Computed values

- amorphous InGaO_x (In/Ga = 2/1), Ga atom (bonded to 4 O; 3.34 Å from the defect) at an O vacancy (charge +2; the missing O was bonded to 3 In and 1 Ga; nearest metals In at 2.4 Å, Ga at 2.5 Å, In at 2.5 Å, In at 2.6 Å and Ga at 3.3 Å): DFT (r2SCAN) (remark: such values missed their lab check; a learned potential made the glass; includes a lasting rearrangement of the glass; the sign means little, as η is near 1) quadrupole coupling C_Q of ⁷¹Ga 19.1 MHz, field-gradient asymmetry η 0.94
- H on O's site in a stack of amorphous Ta2O5 between TiN(001) electrodes with 5.2 more O per nm², 2.3 Å from the electrode's outer plane at interface 1, at a site bonded to 1 Ta + 1 Ti, 8.6×10¹³ per cm²: hybrid DFT (HSE06) (remark: one site in one model; the defect moves or rebonds away from this site) number of Bader electrons that the electrode gains from the defect 1.20, Bader charge of the H atom 0.59 e
- amorphous InGaZnO_x (In/Ga/Zn molar ratio 1/1/2), O atom (neighbours Zn at 1.96 Å (which has 3 O), Ga at 2.03 Å (3 O), In at 2.13 Å (5 O), Zn at 2.19 Å (4 O); 2.96 Å from the defect) at an O vacancy (charge 0; the missing O was bonded to 2 In, 1 Ga and 1 Zn; nearest metals Ga at 1.6 Å, In at 1.9 Å, Zn at 2.3 Å, In at 2.7 Å and Ga at 3.0 Å): DFT (r2SCAN) (remark: such values missed their lab check; a learned potential made the glass; includes a lasting rearrangement of the glass; the sign means little, as η is near 1) quadrupole coupling C_Q of ¹⁷O 3.47 MHz, field-gradient asymmetry η 0.90
- oxidation of the Ge–Ge bond in the germanium cluster model Ge(OH)2F–GeH3 by HO2⁻ in aqueous solution, 3 further explicit waters, etchant at 1 mol/L, multistep oxidation: ωB97M-V/SMD//B3LYP-D4 (remark: this method missed its lab check) electronic energy of the reactant complex relative to the separated reactants -63.6 kJ/mol, electronic energy of the first transition state relative to the separated reactants (Ge-O forms) -52.1 kJ/mol, electronic energy of the intermediate relative to the separated reactants (adduct) -90.7 kJ/mol, electronic energy of the product complex relative to the separated reactants -475.0 kJ/mol
- C-type Sc2O3, aluminum–fluorine complex (Al_Sc–F_O), in its lowest form at each charge: DD-r2SCAN (remark: not checked against measurements) lowest principal value of the elastic dipole (positive if it expands the crystal) (charge -1, Fermi level at the valence band top) -7.1 eV, middle principal value of the elastic dipole (positive if it expands the crystal) (charge -1, Fermi level at the valence band top) -2.3 eV, highest principal value of the elastic dipole (positive if it expands the crystal) (charge -1, Fermi level at the valence band top) -1.4 eV
- Al vacancy near the SiO2/polar-Al0.25Ga0.75N interfaces, 5.9 Å into the Al0.25Ga0.75N from interface 1, the metal face, (0001), of Al0.25Ga0.75N against SiO2, at a site bonded to 4 N: HISS (remark: one site in one model; the defect moves or rebonds away from this site; includes a wider rearrangement of the stack; not converged with the cell's size; an unsure charge correction; the same calculation in HSE06 missed its lab check) transition level above valence band of Al0.25Ga0.75N (+4/+3) 0.63 eV
- β-Si3N4(10-10) with 4.5 NH2 and 4.5 NH per nm², etch step (*N)2Si(OH)2 + H2O(g) + H2O(g) → (*N)Si(OH)3 + *NH + H2O(g) (H2O breaking the Si-N back bond, with a second H2O as the proton's relay; once the site has reacted with 1 H2O), 1.32 nm² cell: HSE06-D3(BJ)//r2SCAN+rVV10 (remark: not checked against measurements; a better way to the gas may need less) desorption energy of the gaseous product 0.47 eV
- TiSi (Pnma, #62), titanium atoms randomly occupying silicon lattice sites, 6.2 per 100 lattice sites, or 12% of the Si sites, begun with parallel moments: DFT (PBEsol) (remark: relaxed without spin) typical distance from Si to the nearest Si 2.40 Å, typical distance from Si to the nearest Ti 2.53 Å, typical distance from Ti to the nearest Ti 2.74 Å
- amorphous GaZnO_x (Ga/Zn = 5/1), O atom (bonded to 3 Ga; 2.89 Å from the defect) at an O vacancy (charge 0; the missing O was bonded to 3 Ga; nearest metals Ga at 1.5 Å, Ga at 1.6 Å, Ga at 2.1 Å, Ga at 3.6 Å and Ga at 3.7 Å): HSE06 on r2SCAN geometries (remark: such values missed their lab check; a learned potential made the glass) quadrupole coupling C_Q of ¹⁷O 5.26 MHz
- h-BN (P63/mmc, #194), beryllium–nitrogen complex (Be_B–N_B), at the measured lattice, charge 0, Cs symmetry: RPBE mean distance from N to 2 N neighbours (for the defect's N) 1.368 Å
- pristine (110) face of RuO2, ordered monolayer of the sulfonic acid C6H6O3S (R-SO3H → RSO3* + H*, R = phenyl, H* on a surface anion): r2SCAN+rVV10 on rev-vdW-DF2 geometries (remark: not checked against measurements; r2SCAN+rVV10's magnetism here may be an artefact; a small difference, which magnifies errors; at one density or more, not every molecule is bonded to the surface; at one density or more, without spin, though the layer may be magnetic) reaction energy per added molecule (on going from 3.40 to 5.10 per nm², negative if favourable) 0.4 eV
- gaseous AlMe3(AsH3), name: (arsine)trimethylaluminium: binary-encounter-Bethe (BEB) theory on Hartree-Fock orbitals with an ωB97M-V threshold (remark: this method missed its lab check) peak total electron-impact ionization cross section 17.8 Å²